Calculated properties

According to PBEsol, C incorporated on the Ge sublattice (C_Ge) (next to 4 Si) in Sn3Ge2Si7 in Cm (1 out of 6) has a density of states within about 0.4 eV of the Fermi level of 0.167 states/eV per atom.

According to MS1, a neutral Zr monovacancy (V_Zr) in HfZrNbN3 in P-6m2 (periodic cell with 48 atoms) has a density of states within about 0.4 eV of the Fermi level of 0.279 states/eV per atom.

According to PBEsol, Sb substituting for Ge (site 4 of 7) in Ge13C in I-4m2 (1 in 26) has a density of states within about 0.4 eV of the Fermi level of 0.169 states/eV per atom.

According to r²SCAN-L, FeCo4Pt5 in Pmmm has a density of states within about 0.4 eV of the Fermi level of 0.924 states/eV per atom, a spin polarisation near the Fermi level of -57.77 % and a largest spin moment on one atom of 3.002 μB.